Calculated properties

According to HSE06, trigonal zirconium molybdenum carbide (Zr4Mo2C3) (P3m1) (on the lattice of Ta4Mo2C3) has a DOS near EF (about ±0.2 eV) of 0.797 states/eV per atom. At the SG4 level, tetragonal Pt-Sn compound Pt5Sn2 (P4/mmm) (+1% uniaxial strain along [110]) shows a DOS near EF (about ±0.2 eV) of 0.202 states/eV per atom, an E_strained − E_unstrained of 1.120 meV per atom and a uniaxial tensile stress (negative in compression) of 2.010 GPa.